C (Fd-3m), interstitial Fe, charge -2; r2SCAN; distance between Fe and its nearest C neighbour 1.68 Å; radial force constant of the shortest Fe–C pair 36.9 eV/Å²; d(Fe–C) for the 2nd–3rd nearest C atoms 1.79 Å; Fe–C stretching force constant for the 2nd to 3rd nearest C atoms 22.1 eV/Å²; distance between Fe and its 4th closest C neighbour 1.80 Å; spring constant along the line from iron to the 4th closest carbon atom 20.9 eV/Å²
3C-SiC, Fe_C center, charge state +1, 1 unpaired electron, off-center Fe, resembling a vacancy-interstitial pair; HSE06 (remark: from a small supercell, whose images affect the defect strongly); distance r(Fe–C) to the 3rd nearest of the C atoms adjacent to Fe or to its site before relaxation 2.30 Å; Fe–C stretching force constant for the 3rd nearest C among the neighbors of Fe and of its initial site 2.2 eV/Å²; d(Fe–Si) for the 4th closest Si atom among the neighbours of Fe and of its initial site 2.88 Å; Fe–Si bond-stretching force constant (4th closest Si atom among the neighbours of Fe and of its original site) -2.6 eV/Å²